Calculated properties

We ran HSE on a Ga monovacancy next to an Al substitutional on Zn in InGaZnO4 [P2/m, no. 10] (ordered alloy) (remark: Al_Zn–v_Ga(-2) can rearrange into a lower defect; Al_Zn–v_Ga can rearrange into a lower defect; the host may rearrange around v_Ga(0); v_Ga can rearrange into a lower defect) and found that its E_bind (Fermi energy at mid-gap, isolated defects minus complex) is 0.95 eV.

We ran r2SCAN with HSE06 band edges on antisite In on the S sublattice in normal spinel MgIn2S4 and found that its zero-phonon energy for hole capture at a centre of charge +1 is 1.95 eV, its E_rel (h⁺ capture at q = +1) is 0.42 eV, its mean energy of the phonons coupled to hole capture by a centre of charge +1 is 22 meV, its classical activation energy for non-radiative capture of a hole by the defect with charge +1 is 1.37 eV, its Eem (radiative h⁺ capture, initial charge +1) is 1.53 eV and its PL band width W(300 K) for hole capture by the +1 state is 0.36 eV.

When antisite Te on the S sublattice in YCuTeS [P21/c, no. 14] (at the allowed chemical potentials that minimize its formation energy) is calculated with r2SCAN with HSE06 band edges, the charge-state 0 formation energy (EF at the VB maximum) is 0.57 eV.

When a (112)-oriented Y2NiPt3Ge4 surface [P-4m2, no. 115] (PtGe termination above Y2NiPtGe2) is calculated with r²SCAN, the electron work function is 4.21 eV.